Formula, Symmetry, Theory, Calculated band gap [eV]
ThS2, P-3m1, r2SCAN+rVV10, 3.1